Computed values

OH-terminated m-ZrO2(-111) (4.5 bridging OH nm⁻²), Zr atom (in C7H12NOZr; bonded to O, N and 5 C, and to 2 O of the surface) of the adsorbed product of the step O-Zr(C5H5)(NMe2)2* + H2O → O-Zr(C5H5)(NMe2)(OH)* + HNMe2 (earlier: ZrCp(NMe2)3 binds at O-H and loses NMe2 as HNMe2), 0.75 nm⁻² coverage by HSE06 ΔSCF on r²SCAN+rVV10 geometries (remark: its lab check passed, but had no case like this; the product may have lower forms; less sure for a transition metal in a compound) -> Zr 3d5/2 BE shift from the substrate signal -0.31 eV
OH-terminated amorphous HfO2 (6.7 OH nm⁻²), Zr atom (bonded to 3 N and 5 C, and to O of the surface) of intact adsorbed ZrCp(NMe2)3, 0.84 nm⁻² coverage by HSE06 ΔSCF on r²SCAN+rVV10 geometries (remark: not checked against measurements; one small patch, and a learned potential made the glass; a bond of the surface opens; less sure for a transition metal in a compound) -> core-level Zr 3d5/2 binding-energy shift (relative to Zr bonded to 3 N and 5 C in gaseous ZrCp(NMe2)3) -0.10 eV
gaseous zirconium tetrabromide (ZrBr4), Zr atom (bonded to 4 Br), isolated molecule by HSE06 ΔSCF on r²SCAN+rVV10 geometries (remark: its lab check passed, but lacked some of these elements; less sure for a transition metal in a compound) -> Zr 3d5/2 core-level shift with respect to Zr bound to 4 Cl atoms in gaseous ZrCl4 -0.57 eV
clean (100) surface of silicon with p(2×2) ordering of buckled dimers, Zr atom (bonded to 4 N, and to 2 Si of the surface) of intact adsorbed Zr(NMe2)4, 0.85 nm⁻² coverage by HSE06 ΔSCF on r²SCAN+rVV10 geometries (remark: not checked against measurements; less sure, as electrons probably drifted into a level that the hole pulls down; less sure for a transition metal in a compound) -> core-level Zr 3d5/2 binding-energy shift (relative to Zr bonded to 4 N in gaseous Zr(NMe2)4) 0.49 eV
pristine RuAl (110) facet, Zr atom (bonded to 3 N and 5 C) of intact adsorbed ZrCp(NMe2)3, 1.00 nm⁻² coverage by r²SCAN ΔSCF on r²SCAN+rVV10 geometries (remark: not checked against measurements; less sure for a transition metal in a compound) -> core-level Zr 3d5/2 binding-energy shift (relative to Zr bonded to 3 N and 5 C in gaseous ZrCp(NMe2)3, after adding the adsorbate-free surface's work function) -0.35 eV, initial-state part of the Zr 3d5/2 shift (relative to Zr bonded to 3 N and 5 C in gaseous ZrCp(NMe2)3, after adding the adsorbate-free surface's work function) 2.15 eV, final-state (screening) part of the Zr 3d5/2 shift (relative to Zr bonded to 3 N and 5 C in gaseous ZrCp(NMe2)3, after adding the adsorbate-free surface's work function) -2.50 eV
β-Si3N4(0001) with 6.0 NH2 and 6.0 NH per nm², Zr atom (in C7H13N2Zr; bonded to 2 N and 5 C, and to N of the surface) of the adsorbed product of the step N-Zr(C5H5)(NMe2)2* + NH3 → N-Zr(C5H5)(NH2)(NMe2)* + HNMe2 (earlier: ZrCp(NMe2)3 binds at N-H and loses NMe2 as HNMe2), coverage 0.67 per nm² by HSE06 ΔSCF on r²SCAN+rVV10 geometries (remark: not checked against measurements; the product may have lower forms; less sure for a transition metal in a compound) -> core-level Zr 3d5/2 binding-energy shift (relative to Zr bonded to 3 N and 5 C in gaseous ZrCp(NMe2)3) -0.88 eV
SiO2 (amorphous, dried, strained and exposed Si, free OH: 1.4/nm²), Zr atom (in Cl3Zr; bonded to 3 Cl, and to O of the surface) of reacted ZrCl4 (split into Cl3Zr (on O) and Cl (on Si)), 0.69 nm⁻² coverage by HSE06 ΔSCF on r²SCAN+rVV10 geometries (remark: not checked against measurements; one small patch, and a learned potential made the glass; the surface is metastable, as it has a lower form; other products may be lower; less sure for a transition metal in a compound) -> Zr 3d5/2 core-level shift with respect to Zr bound to 4 Cl atoms in gaseous ZrCl4 -0.82 eV
clean (111) surface of aluminum, Zr atom (bonded to 4 Cl, and to 4 Al of the surface) of intact adsorbed ZrCl4, 0.91 nm⁻² coverage by PBEsol ΔSCF on r²SCAN+rVV10 geometries (remark: not checked against measurements; less sure for a transition metal in a compound) -> ΔE_B(Zr 3d5/2) relative to Zr bound to 4 Cl in ZrCl4(g), with the adsorbate-free work function φ added to the Fermi-referenced E_B -4.67 eV
adsorbate-free CoSi2(111) cut to expose an intact Si-Co-Si sandwich layer, Zr atom (bonded to 4 Cl, and to Co and 2 Si of the surface) of intact adsorbed ZrCl4, 0.91 nm⁻² coverage by r²SCAN ΔSCF on r²SCAN+rVV10 geometries (remark: not checked against measurements; at best metastable, as a reacted form is lower; less sure for a transition metal in a compound) -> ΔE_B(Zr 3d5/2) relative to Zr bound to 4 Cl in ZrCl4(g), with the adsorbate-free work function φ added to the Fermi-referenced E_B -3.32 eV, initial-state component of the Zr 3d5/2 XPS chemical shift with respect to Zr coordinated by 4 Cl in gaseous ZrCl4, after addition of the adsorbate-free substrate's work function -0.31 eV, core-hole relaxation component of the zirconium 3d5/2 binding energy shift relative to Zr bonded to 4 Cl in an isolated ZrCl4 molecule, vacuum-aligned by adding the work function of the adsorbate-free slab -3.01 eV
bare MgO(100), Zr atom (bonded to 3 N and 5 C, and to O of the surface) of intact adsorbed ZrCp(NMe2)3, coverage 0.71 per nm² by HSE06 ΔSCF on r²SCAN+rVV10 geometries (remark: not checked against measurements; a bond of the surface opens; less sure for a transition metal in a compound) -> core-level Zr 3d5/2 binding-energy shift (relative to Zr bonded to 3 N and 5 C in gaseous ZrCp(NMe2)3) 0.18 eV
bare NiAl(110), Zr atom (bonded to 4 N, and to Ni of the surface) of intact adsorbed Zr(NMe2)4, coverage 1.08 per nm² by RPBE ΔSCF on r²SCAN+rVV10 geometries (remark: not checked against measurements; less sure for a transition metal in a compound) -> core-level Zr 3d5/2 binding-energy shift (relative to Zr bonded to 4 N in gaseous Zr(NMe2)4, after adding the adsorbate-free surface's work function) -0.21 eV
gaseous tetramethoxozirconium (Zr(OMe)4), Zr atom (bonded to 4 O), isolated gas-phase molecule by RPBE ΔSCF on r²SCAN+rVV10 geometries (remark: its lab check passed, but lacked some of these elements; less sure for a transition metal in a compound) -> Zr 3d5/2 core-level shift with respect to Zr bound to 4 Cl atoms in gaseous ZrCl4 -2.35 eV